DFT (r2SCAN) run on amorphous InGaZnO4 (cooled at 3 K/ps), O atom (bonded to 2 In and 2 Ga; to 2 In and 1 Ga without the defect; 2.84 Å from the defect) at interstitial H (charge -1; as a hydroxyl; nearest metals Ga at 2.4 Å, In at 2.5 Å, Zn at 2.6 Å, In at 2.6 Å and Ga at 3.5 Å) (remark: such values missed their lab check; a learned potential made the glass; metals trap two of the electrons, and in HSE06 such forms are almost never as stable as charge +1; includes a lasting rearrangement of the glass) finished: C_Q (e²qQ/h) of ¹⁷O = 1.71 MHz, η_Q = 0.68
DFT (r2SCAN) run on cubic wolfram (Pm-3n), vacancy-mediated Ru diffusion, substitutional on the W site, paired with V_W finished: QTAIM (Bader) net atomic charge of Ru at the saddle point = -0.75 e, m_Ru at the TS = 0.0 Bohr magnetons, defect relaxation volume in the saddle-point configuration = -7.9 Å3, shortest Ru-W interatomic distance at the saddle point = 2.42 Å
r2SCAN-D4//ωB97X-D3(BJ) run on the gas-phase dissociative ionization e⁻ + AuMe(N2) → AuMe + N2⁺ + 2 e⁻ (remark: not checked against measurements) finished: E_th (thermochemical, 0 K) = 16.30 eV
ωB97M-V//r2SCAN+rVV10 run on Si(100)-(2×1):H with one H on each dimer atom, etch step (*Si)SiF3 + H2O(g) → *SiH + SiF3(OH)(g) (H2O breaking the last Si-Si back bond; once the site has reacted with 2 HF), A = 1.18 nm² per surface cell (remark: r2SCAN+rVV10 missed its lab check on barriers) finished: activation energy from the adsorbed state = 1.63 eV, E_TS − E_separated reactants = 1.36 eV, E_TS − E_products(ads) = 2.87 eV, overall activation barrier including product desorption (maximum energy increase from any state to a subsequent one) = 1.63 eV
DFT (r2SCAN) run on the fcc Ir(111) / Si-terminated fluorite NiSi2(111) junction, listed from the bottom up, matched at 13:7 surface cells, strained by up to 1.4%, each crystal's close-packed rows turned from the last one's by 5° (remark: this method missed its lab check; an idealized interface) finished: work of adhesion of NiSi2 on Ir = 3.63 J/m²
DFT-PBEsol run on Cl segregated to the coincidence interface between Mo(110) and Si-terminated 3C-SiC(111), 1 solute per 0.84 nm², 6:5 surface unit cell match, twist angle 19.5°, SiC strain 2.3% and 0.2% (remark: not checked against measurements; an idealized interface, with no sites tried inside the SiC) finished: E_seg,min (from a bulk Mo substitutional site, negative if bound) = -2.12 eV
r2SCAN on r2SCAN+rVV10 geometries run on OH-terminated amorphous SiO2 (4.1 OH nm⁻²), Cl atom (in C3H8ClOSi; bonded to Si; accepting an H bond from O) of the adsorbed product of the step O-Si(nPr)Cl2* + H2O → O-Si(nPr)Cl(OH)* + HCl (earlier: Si(nPr)Cl3 binds at O-H and loses Cl as HCl), coverage = 0.69/nm2 (remark: one small patch, and a learned potential made the glass; the surface is metastable, as it has a lower form; the product may have lower forms) finished: Q_Bader of Cl (ground state) = -0.76 e, QTAIM charge of Cl in the presence of the core hole, including the hole's charge = 0.01 e, number of electrons gained by the adsorbate on core-hole formation from Bader analysis, which overestimates the charge transfer = 0.11
r2SCAN+rVV10//rev-vdW-DF2 run on the reaction SiHCH3* → SiCH3* + H* on Ru/Si-terminated CsCl-type RuSi(110) (remark: not checked against measurements) finished: reaction energy E_rxn, non-interacting separate adsorbates = 0.08 eV
B2GP-PLYP-D3(BJ)//ωB97X-D3(BJ) run on the gas-phase dissociation SiMe(SH) → SiMe + SH (remark: not checked against measurements) finished: 0 K bond dissociation energy = 3.75 eV
r2SCAN+rVV10 on rescaled r2SCAN geometries run on Pd (Fm-3m), interstitial Cl, most stable site, Cl next to 6 Pd, Cl taken from HCl with release of H2 (remark: not checked against measurements; run without spin, though r2SCAN would give the crystal moments) finished: solution energy E_sol excluding zero-point energy = 3.99 eV, solution energy including r2SCAN zero-point energy = 4.00 eV
ωB97M-V//ωB97X-D3(BJ) run on gaseous SnCl(OH)2, name: chlorodihydroxotin (remark: not checked against measurements) finished: ionization energy without geometry relaxation = 9.29 eV, AIE = 8.29 eV, vertical electron affinity = 2.58 eV, EA_adiab = 3.46 eV, E(neutral) − E(anion) at the anion's equilibrium geometry = 4.10 eV
RPBE//rev-vdW-DF2 run on reaction Mo((CH3)3CN)2(N(CH3)2)2(NH)* → Mo((CH3)3CN)2(N(CH3)2)(NH)* + N(CH3)2* on Mo/N-terminated β-Mo2N(001) (remark: this method puts whole depositions too far uphill; the program warned about an electronic state) finished: reaction energy E_rxn, non-interacting separate adsorbates = -1.32 eV
rev-vdW-DF2 run on CH3C(C)CHC(CH3)CH2O* + O* -> CH3C(C)CHC(CH3)CHO* + OH* on Ru (0001) (remark: this method missed its lab check) finished: activation barrier with respect to the separately adsorbed reactants = 1.76 eV
ωB97M-V//ωB97X-D3(BJ) run on gas-phase dissociation SiMe3(NH2)⁺ → SiMe2(NH2)⁺ + CH3 (remark: not checked against measurements) finished: 0 K dissociation energy = 0.74 eV
DFT (r2SCAN) run on amorphous In-Ga-Zn-O (In:Ga:Zn = 1:3:2), O atom (bonded to 2 Ga and 2 Zn; 3.81 Å from the defect) at interstitial H (charge -1; as a hydroxyl; nearest metals Ga at 2.4 Å, Zn at 2.5 Å, In at 3.1 Å, Ga at 3.4 Å and Zn at 3.7 Å) (remark: not checked against measurements; a learned potential made the glass; it may ionize in a larger cell; metals trap two of the electrons, and in HSE06 such forms are almost never as stable as charge +1; without the cell's charged background, about 0.2 eV higher per unit of positive charge; with the core hole its sign may differ) finished: O 1s XPS binding energy shift (initial-state approximation) referenced to the mean of all O sites in the defect-free film = -0.22 eV, O 1s binding energy shift in the initial-state approximation, relative to the same atom without the defect = 0.10 eV
DFT (LDA) run on polar orthorhombic (Pca21) HfO2 with In on 6.25% of the cation sites and compensating vacancies on 1.56% of the O sites, stress-free, one quasi-random Hf30In2O63 cell, single domain, axis 1 the long one and 3 along the polarization as counted from fluorite (remark: not checked against measurements) finished: e33 = -1.26 C/m2, e31 = -1.12 C/m2, e32 = -1.16 C/m2, e15 = -0.07 C/m2, e24 = 0.67 C/m2